Calculations on an interstitial argon atom in γ-InSe with HSE (remark: a lower state may be missing; a further charge may be stable; this method missed its lab check) yield a single stable charge state of the dopant of 0.00 e.
With r²SCAN with HSE06 band edges, we obtain for bismuth substituting for arsenic in ordered AlSb$_{0.125}$As$_{0.875}$ (F$\bar{4}$3m, no. 216) (ordered compound, not a random alloy, Wyckoff site 4b, 4 × Al at d$_{avg}$ = 2.48 Å) a single stable charge state of the dopant of 0.00 e.
With DD-RSH-CAM, we obtain for boron substituting for aluminum in ordered Ga$_{0.875}$Al$_{0.125}$As (F$\bar{4}$3m, no. 216) (ordered alloy) a single stable charge state of the dopant of 0.00 e.
With DD-RSH-CAM, we obtain for nickel substituting for zinc in ordered Mg$_{0.125}$Zn$_{0.875}$Se (F$\bar{4}$3m, no. 216) (ordered alloy, 24g site, CN = 4 (Se), mean bond 2.46 Å) (remark: this method missed its lab check) a single stable charge state of the dopant of 0.00 e.